First-principles data

| compound | system | method | remark | core-level C 1s binding-energy shift (relative to C bonded to 3 H and Si in gaseous SiMe2Cl2) [eV] |
|---|---|---|---|---|
| α-cristobalite SiO2(101) with 4.9 single silanols per nm² | C atom (in C2H6ClO3Si; bonded to 3 H and O) of the adsorbed product of the step O-SiMe2Cl* + O3 → O-SiMeCl(OOOMe)* (earlier: SiMe2Cl2 binds at O-H and loses Cl as HCl), coverage 0.61 per nm² | HSE06 ΔSCF on r2SCAN+rVV10 geometries | not checked against measurements; the product may have lower forms | 1.79 |